Computed values

crystal; space group; theory; remark; me* [m0]
rhombohedral GaSc4N5; #160; DFT-LDA; doubtful; 2.22